DFT results

We ran RPBE on Au self-diffusion along the Σ9 (114)[1-10] symmetric tilt grain boundary in fcc Au (remark: the same calculation in r2SCAN missed its lab check; may depend on the cell's width) and found that its change in diffusion activation energy from bulk to boundary (direction of lowest activation energy) is -0.32 eV. When a surface Hf atom (bonded to 7 O; 1.5 Å below the adsorbate-free surface's top heavy atom) beside intact adsorbed WCl6 on hydroxylated monoclinic HfO2(-111) surface (2.3 terminal OH/nm², 2.3 bridging OH/nm²) (θ = 0.76 nm⁻²) is calculated with HSE06 ΔSCF on r²SCAN+rVV10 geometries (remark: its lab check passed, but had no case like this; at best metastable, as a reacted form is lower; a bond of the surface opens; less sure for a transition metal in a compound), the Hf 4f7/2 relative binding energy (substrate line set to zero) is -0.29 eV. When a free-standing (101) film of 6 cation layers cut from tetragonal (P42/nmc) ZrO2 (indexed on a 3.6 × 3.6 × 5.2 Å cell, bare, doped with 2 Ga for Zr and 1 O vacancy per 45 Å² cell, dopants in the middle layers) is calculated with r²SCAN+rVV10 (remark: not checked against measurements; the doped film is only metastable), the average effective coordination number (ECN) of gallium atoms is 3.95, the mean Ga–ligand bond length is 1.874 Å, the avg. Ga partial charge (Bader) is 1.92 e, the shortest Ga–Ga distance is 5.36 Å, the d_min(Ga–V_O) is 2.57 Å and the mean Δ(bond vector) far from dopants is 0.14 Å. We ran HSE06 on a Sb(Ga) center in beta-Ga2O3 [No. 12] (6-coordinate Ga site, mean Ga–O bond length 2.00 Å, spin-only moments 1 μB (charge +1) and 0 μB (charge 0)) (remark: one charge is never the lowest (negative U); the host also self-traps holes; such values missed their lab check) and found that its full width at half maximum of the emission band at 0 K for hole capture at charge 0 is 0.57 eV. We ran LAK with a full core hole on r²SCAN geometries on an O atom (neighbours In at 2.12 Å (which has 6 O), In at 2.13 Å (5 O), In at 2.17 Å (6 O), In at 2.17 Å (6 O)) in amorphous In2O3 (a-In2O3) (defect-free quenched configuration #6, spectral broadening 1 eV, measured ZnO peak used as the energy calibration standard) (remark: such values missed their lab check; a learned potential made the glass) and found that its O K-edge absorption onset at a cross section of 0.25 Mb is 531.98 eV, its spectral centroid E_c of the oxygen K-edge absorption in the range 528 to 548 eV is 538.57 eV, its O K-edge NEXAFS peak position (1st of 3) is 533.5 eV, its E_peak (O K-edge XAS, 2nd of 3 peaks) is 537.6 eV and its oxygen K-edge NEXAFS peak position (3rd peak out of 3) is 539.2 eV. We ran HSE06 on a nearest-neighbor Si(Ga)–O(P) pair in 3C-GaP (charge +1, spin 1/2, about Cs symmetry, nucleus: P with 4 Ga at 2.33 to 2.37 Å, 2.33 Å from the atom with the most spin, mean of 2 alike) (remark: this charge is never the stable one) and found that its net spin within the atom's Voronoi cell is 0.038 electrons, its site-projected net spin of s character (PAW sphere) is 0.003 electrons, its atomic p spin population ρ_p (PAW sphere) is 0.013 electrons and its atomic d spin population ρ_d (PAW sphere) is 0.003 electrons. When Nb on Zr's site next to a vacancy of O in monoclinic ZrO2 [P21/c] (charge +1, on the O site with 3 Zr at 2.05 to 2.16 Å, atom: Zr with 6 O at 2.03 to 2.27 Å, 2.1 Å from the defect) is calculated with HSE06 ΔSCF on r²SCAN geometries (remark: such values missed their lab check, which had only other elements), the Zr 3d BE shift vs. pristine crystal is -0.60 eV. We ran HSE06 on a C vacancy near the interface of SiO2 on the (11-20) face of 4H-SiC (4H-SiC side of interface 1, depth 2.3 Å, site with 4 Si neighbors) (remark: one site in one model; the carrier is trapped on other atoms nearby; involves a charge that breaks a bond of the interface's own; this method missed its lab check) and found that its fixed-geometry 0 → -1 level above the valence-band edge of 4H-SiC is 2.87 eV, its E_rel (q: 0 → -1, after the vertical transition) is 0.53 eV, its fixed-geometry -1 → 0 level above the valence-band edge of 4H-SiC is 1.80 eV, its E_rel (q: -1 → 0, after the vertical transition) is 0.54 eV and its mass-weighted displacement ΔQ between charge states 0 and -1 is 1.7 amu^½ Å. When one impact of a neutral 35 eV Ar atom on surface obtained by adding 10.2 Cl atoms per nm² to pristine Si(100) with tilted dimers in p(2×2) order (polar angle 0°, aim offset 0.1 Å from the middle of the largest open gap between the top atoms, incoming line 0.29 Å from Cl (1.1 Å below top) and 0.60 Å from Si (3.0 Å below top), 0 K substrate, at the moment the projectile feels the largest force) is calculated with r²SCAN molecular dynamics (remark: one trajectory, not a mean), the force experienced by the projectile is 48.3 eV/Å, the distance r from the incident particle to the nearest Cl atom is 1.48 Å, the signed depth of the projectile from the uppermost host atom (positive downward) is -0.12 Å and the instantaneous projectile kinetic energy is 9.92 eV. When a Na(Nb) center in Nb [No. 229] is calculated with optB86b-vdW on r²SCAN geometries (remark: not checked against measurements), the Na defect formation energy (reference: elemental bulk Na) is 2.97 eV. When Cl on O's site next to Zn on Al's site in alpha-Al2O3 [R-3c] (charge +1, spin 1/2, about C1 symmetry, nucleus: Al with 6 O at 1.85 to 1.96 Å, 1.96 Å from the atom with the most spin) is calculated with r²SCAN on HSE06 geometries, the aluminum-27 nuclear quadrupole coupling eQV_zz/h is 4.04 MHz and the net spin within the atom's Voronoi cell is -0.005 electrons. When a near-interface Si dangling bond with three Si back-bonds at SiO2/Si(001) in model 3 (0.8 Å into the Si from interface 2, total charge 0, reaction: Si• + H2O → Si-OH + H) is calculated with r²SCAN+rVV10 (remark: one path at one site in one model; the bonds that change differ from those named; the released atom ends up bonded, not free; an end point may not be fully relaxed; the reactants have a lower arrangement; not checked against measurements), the E_a,fwd is 0.87 eV.